| crystal | space group | case | method | result | measured |
|---|---|---|---|---|---|
| Heusler SnHfRu2 | - | - | r2SCAN+rVV10 | net moment 0.00 μB/atom | - |
| Ta2ZrHfO9 | #6 | - | r²SCAN | density 7.08 g/cm³; energy above competing phases 33 meV/atom; cohesive energy 7.49 eV/atom | - |
| Ba2CdTaO6 | Fm-3m | - | r²SCAN | spin polarisation of the current, negative for the minority spin 0.00 %; lowest plasma frequency of any direction 2.93 eV; highest plasma frequency of any direction 2.93 eV; resistivity times mean free path 20.3 10⁻¹⁶ Ω m²; resistivity times mean free path, along the best axis 20.3 10⁻¹⁶ Ω m²; resistivity times mean free path, along the worst axis 20.3 10⁻¹⁶ Ω m² | - |
| Al16SiAs15 | #217 | - | r²SCAN | shear modulus 35 GPa; Young's modulus 92 GPa | - |
| VCr3O6 | #146 | - | r2SCAN+U+rVV10 | bulk modulus 237 GPa | - |
| MoWC2 | #187 | - | HSE06 | calculated band gap 0.00 eV | band gap = 0 eV (hexagonal, a metal, no gap) |
| Te2S | C2 | temperature: 300 | r2SCAN+rVV10 | lattice thermal conductivity in its best direction at 300 K by the Boltzmann equation in r2SCAN 3.41 W/(m K); mean lattice thermal conductivity with one isotope of each element at 300 K by the Boltzmann equation in r2SCAN 2.23 W/(m K); share of the heat-carrying phonons' scattering that is by four-phonon collisions at 300 K by the Boltzmann equation in r2SCAN 10.3 %; free path beyond which half of the heat is carried at 300 K by the Boltzmann equation in r2SCAN 19.4 nm; lattice thermal conductivity along a at 300 K by the Boltzmann equation in r2SCAN 2.01 W/(m K); lattice thermal conductivity along b at 300 K by the Boltzmann equation in r2SCAN 1.20 W/(m K) | - |
| Hg2Mg4Si | #123 | - | r²SCAN | ratio of the second-greatest to the greatest of the three principal plasma energies 1; share of sunlight that a flat surface absorbs 35 %; transmittance of daylight through a film 10 nm thick 17 %; plasmonic quality −ε1/ε2 at 300 nm 1.34; reflectance at 300 nm 70 %; contrast of the reflectance between polarisations at 300 nm 14 points | - |
| Sn2Rb2O3 | #166 | (01-15) facet | r²SCAN | surface energy 0.43 J/m2 | - |
| half-Heusler titanium nickel tin | - | - | Boltzmann equation in r2SCAN | share of the lattice thermal conductivity that is tunnelling between modes at 300 K by the Boltzmann equation in r2SCAN 0.48 %; ratio of the best direction's lattice thermal conductivity to the worst's at 300 K by the Boltzmann equation in r2SCAN 1.00; lattice thermal conductivity in its worst direction at 300 K by the Boltzmann equation in r2SCAN 17.69 W/(m K); mean width of the phonons, as a share of their frequency, at 300 K by the Boltzmann equation in r2SCAN 0.57 %; mean lattice thermal conductivity in r2SCAN at 300 K 17.69 W/(m K) | thermal conductivity = 7 W/(m K) (half-Heusler, 298 K, as cast, total) |
| chalcopyrite cadmium germanium arsenide | - | start: r²SCAN, carriers: holes | G0W0@r2SCAN | hole mass by G0W0, in the lightest direction 0.10 mₑ; hole mass by G0W0, in the heaviest direction 0.35 mₑ; assured density-of-states mass of the holes by G0W0 0.21 mₑ; complexity factor of the holes by G0W0 1.1; assured complexity factor of the holes by G0W0 1.1 | - |
| Be2MgS3 | #9 | - | r2SCAN+rVV10 | bulk modulus 81 GPa | - |
| In3SnO6 | R3 | - | r2SCAN+rVV10 | least plasma energy over polarisations 3.17 eV; ratio of the second-greatest to the greatest of the three principal plasma energies 1; share of sunlight that a flat surface absorbs 61 %; transmittance of daylight through a film 10 nm thick 96 %; plasmonic quality −ε1/ε2 at 633 nm 0.00; reflectance at 633 nm 3 % | - |
| Nb5Sc4C4N5 | #164 | - | r²SCAN | density 6.27 g/cm³; cohesive energy 7.11 eV/atom; states at Fermi level 0.246 per eV per atom | - |
| SnGeBr8 | #216 | - | r2SCAN+rVV10 | shear modulus 4 GPa; Young's modulus 10 GPa | - |
| HfFe2Ge | #225 | - | r2SCAN+rVV10 | density 11.64 g/cm³; energy above competing phases 257 meV/atom; cohesive energy 5.33 eV/atom | - |